Computed values

formula; space group; functional; G [GPa]; elastic modulus [GPa]; ν; mass per unit volume [g cm⁻³]; incompressibility K [GPa]; universal anisotropy index (5G_V/GR + KV/KR − 6)
Mg2Ga4Al; I4/mmm, #139; r²SCAN; 35.6; 90.2; 0.27; 4.50; 64.2; 0.18
Sc2Pd2Ga; C2/c; r²SCAN; 27.1; 75.3; 0.39; 6.94; 114; 2.8
Sc3CoAg2; Cmmm, #65; r²SCAN; 37.4; 98.7; 0.32; 6.11; 90.9; 0.24
Ca6AgIn; I4/mmm, #139; r²SCAN; 14.3; 35.8; 0.25; 2.76; 24.1; 0.89
La2OTe2; Ibam, #72; r2SCAN+rVV10; 25.5; 67.6; 0.32; 6.50; 63.0; 0.86
ScRuPdZn; Pmmm, #47; r²SCAN; 68.5; 179; 0.31; 8.79; 158; 0.21
V2Cr6Mn; C2/m, #12; r²SCAN; 97.5; 227; 0.16; 6.65; 112; 0.26
FeCoGa; P-3m1, #164; r²SCAN; 48.3; 131; 0.36; 8.54; 156; 12